DFT results

- Cl at the asymmetric 61.9° grain boundary (1 -5 5)/(-7 -1 1) (Σ17) in fluorite CoSi2, lowest-lying configuration found, 3.96 solute atoms nm⁻²: DFT-PBEsol (remark: not checked against measurements; the solute changed the boundary's structure; a lower structure may exist) segregation energy from its most stable site in bulk CoSi2 (negative if bound) (mean per solute atom) -4.35 eV